HSE06 on r2SCAN geometries predicts that a Zn atom (bonded to 4 O; 3.06 Å from the defect) at an O vacancy (charge 0; the missing O was bonded to 2 In and 2 Zn; nearest metals In at 1.8 Å, Zn at 1.8 Å, Zn at 2.5 Å, In at 2.7 Å and Zn at 3.1 Å) in a-InZnO (In:Zn = 1:2) (remark: such values missed their lab check; a learned potential made the glass; the sign means little, as η is near 1) has a C_Q (e²qQ/h) of ⁶⁷Zn of -16.9 MHz.

LAK on r2SCAN geometries predicts that a Zn atom (bonded to 3 O and 1 H; to 4 O without the defect; 1.89 Å from the defect) at an O vacancy holding two H (charge +2; as one H on metal and a hydroxyl; the missing O was bonded to 4 Zn; nearest metals Zn at 1.7 Å, Zn at 2.0 Å, Zn at 2.2 Å, Zn at 2.6 Å and In at 3.1 Å) in a-InZnO (In:Zn = 1:5) (remark: such values missed their lab check; a learned potential made the glass; includes a lasting rearrangement of the glass) has a C_Q (e²qQ/h) of ⁶⁷Zn of 27.6 MHz.